- Cd2TaNbO7 (Cm, no. 8): PBEsol electron band mass 0.72 m₀
- Pb4CdTe5 (C2/m, no. 12): vdW-DF (remark: doubtful) electron band mass 0.14 m₀
- Mg3S2Te (Cm): HSEsol electron band mass 0.24 m₀
- Cs2KRhCl6 (Fm-3m, no. 225): PBEsol electron band mass 0.84 m₀
- Li4H16As3PC4O12 (P1, no. 1): r2SCAN+D3(BJ) (remark: doubtful: the cell isn't fully relaxed) electron band mass 0.58 m₀
- Pb5SSe2Te2 (C2/m, no. 12): r²SCAN (remark: doubtful) electron band mass 0.19 m₀
- PbHg3Se4 (I-42m, no. 121): PBEsol electron band mass 0.22 m₀
- K2CdSnS4 (C2, no. 5): PBEsol electron band mass 0.34 m₀